Q: What does r²SCAN on r²SCAN+rVV10 geometries give for a C atom (in C3H6O; bonded to O and 2 C, and to O of the surface) of reacted acetone (inserted into a surface Si-O bond) on amorphous SiO₂ surface at a coverage of 4.1 F atoms per nm² (surface coverage 0.69 nm⁻²) (remark: one small patch, and a learned potential made the glass; the surface is metastable, as it has a lower form; other products may be lower)?
A: The atoms-in-molecules (AIM) charge on C in the ground state is 1.06 e, the QTAIM charge of C in the presence of the core hole, including the hole's charge is -0.02 e and the change in adsorbate Bader electron population from the ground state to the core-hole state (overestimates electron transfer) is 0.61.